Compound & Symmetry & Functional & Enthalpy of formation [eV atom⁻¹] \\
\hline
Al₂Ca₂S₅ & P-3m1 & PBEsol+D3(BJ) & -1.8 \\
SnIrHfLi & F-43m & DFT (PBEsol) & -0.8 \\